First-principles data

LDA on r²SCAN+rVV10 geometries run on substrate-free Hf0.5Zr0.5O2 film 6 cation layers thick, cut parallel to the (010) plane of the antipolar Pbca crystal, clean film at a biaxial strain of +3%, Hf planes alternating with Zr planes, indexed to a 10.0 × 5.2 × 5.1 Å bulk cell (remark: not checked against measurements; it may have no barrier to the lower form; only metastable) finished: magnitude of the vacuum-level offset between the two faces = 0.03 eV
LDA on r²SCAN+rVV10 geometries run on a free-standing (111) film of 5 cation layers cut from cubic (fluorite, Fm-3m) CeO2, with 3 NH3 taken up on each face per 51 Å² cell (remark: not checked against measurements; some molecules are loosely bound and turn easily; sensitive to the arrangement of H) finished: magnitude of the vacuum-level offset between the two faces = 0.00 eV